DFT results

1. Pb₂FeO₂F₂ (I4/mmm, no. 139): r2SCAN E_f -1.7 eV per atom
2. MgAl₂Se₄ (I4̄2m, no. 121): r2SCAN bulk modulus K 41 GPa